Simulation summary

Formula & Symmetry & Case & Functional & Remark & Result \\
\hline
tetragonal magnesium indium tin antimonide (MgInSnSb) & P4mm & -1.5% [001] uniaxial strain & DFT-PBEsol & doubtful & density of states within about 0.2 eV of the Fermi level 0.443 states/eV per atom; mean Fermi velocity 9.383 10⁵ m/s; energy relative to the unstrained cell 0.768 meV/atom \\
tetragonal Sc-Co-Ga compound Sc5CoGa4 & P4/mmm & -1% (001) biaxial strain & DFT (LDA) & - & density of states within about 0.2 eV of the Fermi level 0.505 states/eV per atom; spin polarisation near the Fermi level -1.57 %; largest spin moment on one atom 0.531 μB \\